First-principles data

compound & space group & experiment & functional & calculated band gap [eV] \\
\hline
defect chalcopyrite HgIn₂Te₄ & I4̄, #82 & band gap 0.86 eV (defect chalcopyrite (uncertain), 298 K) & r²SCAN & 0.97 \\
Na2HgO2 & I4/mmm & - & HSE & 3.07 \\
BF₅Sn & P1̄, #2 & - & HSE & 6.10 \\
CsCuS₂ & Cmcm, #63 & - & HSE & 1.75 \\
AgNO₃·H₂O & C2, #5 & - & HSE & 3.37 \\
Mg₃O₆W & R3, #146 & - & DD-r²SCANH with spin-orbit coupling & 5.86 \\
Al₂O₇Pb₄ & P3̄m1, #164 & - & DD-r²SCANH with spin-orbit coupling & 3.85 \\
zinc tetraphosphide (ZnP₄) & P2₁/c, #14 & - & HSE & 0.57 \\
Cl₂Hg₃O₂ & P2₁/c, #14 & - & G0W0 with spin-orbit coupling & 1.33 \\
Hg₃O₈V₂ & P2₁/c, #14 & - & r²SCAN+rVV10 & 2.84 \\
AgH₃Sr & Pm3̄m, #221 & - & r²SCAN & 0.00 \\
AgTl & Pm-3m & - & r²SCAN & 0.00 \\